First-principles data

compound; space group; system; theory; result
Zn-ZIF (2-F, 4-F, 5-F); -; -; PBE-D3; "refractive index 1.295; static permittivity 1.97; density 1.26 g/cm³"
MoS2: monolayer MoS2 with 1 C and 1 H added, and 3 S removed, structure 6b48bc; -; -; PBEsol; energy from the start 0.38 eV
ErIr₃B₂; P6/mmm, hexagonal; -; r2SCAN meta-GGA; energy of formation -0.77 eV per atom
3C-SiC:NV⁻ (side C, strain ε = (+1.2%, +2%, −2%)); -; -; PBE spin-spin tensor; "zero-field splitting D 1331 MHz; rhombic splitting E 600 MHz"
rhombohedral LaAlO3; R-3c; gap: HSE06, wavelength: 589, thickness: 500; r2SCAN with independent particles and HSE06's gap, at 589 nm; "refractive index at 589 nm, if that lies below the direct gap 2.05; birefringence at 589 nm, if that lies below the direct gap 0.012"
CsCl-type potassium bromide; -; -; r2SCAN+U ΔSCF; "Stokes shift of Eu²⁺ 0.13 eV; depth of Eu²⁺'s 5d level below the conduction band 1.28 eV"
VAlB₄; P6/mmm, hexagonal; -; r2SCAN meta-GGA; "density 4.11 g/cm³; cohesive energy 5.88 eV/atom; states at Fermi level 0.161 per eV per atom"
CuTi₂TaS₆(21̄1̄6) surface; R3̄, rhombohedral; -; r2SCAN+rVV10; surface energy 0.54 J/m²
Nb5GaSn2; I4/mcm; -; r2SCAN meta-GGA; net moment 0.00 μB per atom
Th₂Hf₂GeSb; I4mm, tetragonal; -; r2SCAN meta-GGA; energy of formation -0.64 eV per atom
MgNiF₆; R3̄, rhombohedral; -; DD-r2SCANH; excess of the least direct gap over the band gap by DD-r2SCANH 0.04 eV
Cs₂BaMg₂(CO₃)₄; P3̄m1, trigonal; -; HSE06+D3; volume 13.7 Å³ per atom
NbAs (niobium monoarsenide); I4₁md, tetragonal; (105) surface; r2SCAN meta-GGA; surface energy 1.99 J/m²
AgHgSeBr; Pmma, orthorhombic; -; HSE06 hybrid DFT; computed least direct gap 2.58 eV
TlCu₅Se₃; P4₂/mnm, tetragonal; -; PET-MAD corrected by r2SCAN, by classical dynamics; log tracer diffusion coefficient of Cu (or its upper limit) at 600 K in the perfect crystal -6.80 log₁₀ of cm²/s
HgCd₂Br₆; R3̄m, rhombohedral; -; r2SCAN+rVV10; volume 29.0 Å³ per atom